[r2SCAN] SrLaCuSe2S (Cmcm): non-SOC r2SCAN band gap = 1.50 eV
[r2SCAN+rVV10] Cs3Rb3Bi2 (P3m1): in-plane (ab) electron effective mass = 0.17 m_0, electron effective mass along c = 0.13 m_0
[r2SCAN+rVV10] La6PS5 (C2/m): V/N = 25.6 Å³ per atom
[r2SCAN] CaScCu2Ga2 (P-3m1): electric field gradient Vzz at Ca = -2.25 ×10²¹ V/m², EFG asymmetry parameter η at the Ca site = 0.00, size of the Ca NMR quadrupolar coupling CQ = 2.22 MHz, max. NQR freq. (Ca) = 0.476 MHz, electric field gradient Vzz at Sc = 1.12 ×10²¹ V/m², EFG asymmetry parameter η at the Sc site = 0.00
[r2SCAN] BaRhSn3 (I4mm): V/N = 26.6 Å³ per atom
[r2SCAN] RuPtGaAl (Pmmm): elastic shear modulus = 101 GPa, E = 264 GPa, Poisson ratio = 0.30, volumetric mass density = 11.8 g cm⁻³, bulk modulus B = 220 GPa, universal elastic anisotropy index = 0.19
[r2SCAN] Ni2PdBi4 (C2/m): 44 component of the elastic stiffness tensor in Voigt notation = 27.5 GPa, 55 component of the elastic stiffness tensor in Voigt notation = 28.4 GPa, 66 component of the elastic stiffness tensor in Voigt notation = 33.9 GPa, 15 component of the elastic stiffness tensor in Voigt notation = -8.7 GPa, 25 component of the elastic stiffness tensor in Voigt notation = -3.9 GPa, 35 component of the elastic stiffness tensor in Voigt notation = 0.3 GPa
[r2SCAN+U+rVV10] Rb2FeBr4 (P-1): occupation n_4p per Rb atom = 6.0, centroid of the occupied Rb 4p PDOS (E_VBM = 0) = -9.95 eV, occupation n_3d per Fe atom = 6.2, centroid of the occupied Fe 3d PDOS (E_VBM = 0) = -3.69 eV, occupation n_4p per Br atom = 5.7, centroid of the occupied Br 4p PDOS (E_VBM = 0) = -1.93 eV
[r2SCAN shifted to the HSE06 gap] Na7O2I3 (I4/mmm): long-wavelength index of refraction = 1.80, optical dielectric constant = 3.24, refractive index at a wavelength of 589 nm = 1.85, static electronic birefringence = 0.002, birefringence at 589 nm = 0.002, Abbe number = 22
[r2SCAN] Ti2FeNiIr2Ga2 (P-4m2): Ti 3d partial density of states at the Fermi level per eV per Ti atom = 0.43, Fe 3d partial density of states at the Fermi level per eV per Fe atom = 0.56, Ni 3d partial density of states at the Fermi level per eV per Ni atom = 0.80, Ir 5d partial density of states at the Fermi level per eV per Ir atom = 0.35, Ga 4s partial density of states at the Fermi level per eV per Ga atom = 0.024, Ga 4p partial density of states at the Fermi level per eV per Ga atom = 0.21
[r2SCAN+rVV10] La6Co2Ir (P-31m): net spin magnetic moment including spin–orbit interaction = 0.77 μB per formula unit
[r2SCAN] Ca2Cu4GeSb3 (P-4m2): ΔHf = -0.43 eV/atom
[r2SCAN] Y3Cu4Zn2 (Amm2): imaginary part of the dielectric constant due to interband transitions at 3 eV = 9.9, imaginary part of the dielectric constant due to interband transitions at 5 eV = 5.4
[r2SCAN] La4MgRh (F-43m): V/N = 31.1 Å³ per atom
[r2SCAN] Fe2Al (C2/m): ΔHf = -0.17 eV/atom
[r2SCAN] In6WO12 (R-3): in-plane (ab) electron effective mass = 0.28 m_0, electron effective mass along c = 0.28 m_0
[r2SCAN+rVV10 shifted to the HSE06 gap] Rb2GeBr2F4 (I4/mmm): direct optical absorption onset E_onset at 1 μm⁻¹ = 5.91 eV, computed onset–gap separation (E_onset − E_gap) = 0.61 eV, direct optical absorption onset E_onset at 10 μm⁻¹ = 6.22 eV, α at 589 nm (direct transitions only) = 0.00 per μm, ideal solar cell efficiency for a 0.5 μm thick absorber with direct absorption only = 0.0 %
[r2SCAN+rVV10] BaRh2Bi2 (P2_1/m): DOS(EF) = 0.55 per eV per atom
[r2SCAN] SrRuZnGa2 (P4/mmm): ratio of absorption cross-section to particle volume for a small sphere suspended in water at wavelengths of 400 to 700 nm = 8.8 μm²/μm³, ratio of absorption cross-section to particle volume for a small sphere suspended in water at wavelengths of 700 to 1350 nm = 2.5 μm²/μm³
[r2SCAN] YRh2Sb (P2_1/m): DOS(EF) = 0.45 per eV per atom
[r2SCAN] ScRhGe (Pnma): ratio of absorption cross-section to particle volume for a small sphere suspended in water at wavelengths of 400 to 700 nm = 14 μm²/μm³, ratio of absorption cross-section to particle volume for a small sphere suspended in water at wavelengths of 700 to 1350 nm = 5.4 μm²/μm³
[r2SCAN] LaSc3S6 (P2_1/m): 11 component of the elastic stiffness tensor in Voigt notation = 127 GPa, 12 component of the elastic stiffness tensor in Voigt notation = 42.2 GPa, 13 component of the elastic stiffness tensor in Voigt notation = 59.9 GPa, 22 component of the elastic stiffness tensor in Voigt notation = 146 GPa, 23 component of the elastic stiffness tensor in Voigt notation = 60.2 GPa, 33 component of the elastic stiffness tensor in Voigt notation = 144 GPa
[r2SCAN+rVV10 shifted to the HSE06 gap] K3Pr2HoTe6 (C2/m): long-wavelength index of refraction = 2.51, optical dielectric constant = 6.28, refractive index at a wavelength of 589 nm = 2.84, static electronic birefringence = 0.185, birefringence at 589 nm = 0.347, direct optical absorption onset E_onset at 1 μm⁻¹ = 2.69 eV
[r2SCAN shifted to the HSE06 gap] SrHf(AsO4)2 (P-3): direct optical absorption onset E_onset at 1 μm⁻¹ = 6.40 eV, computed onset–gap separation (E_onset − E_gap) = 0.57 eV, direct optical absorption onset E_onset at 10 μm⁻¹ = 6.90 eV, α at 589 nm (direct transitions only) = 0.00 per μm, ideal solar cell efficiency for a 0.5 μm thick absorber with direct absorption only = 0.0 %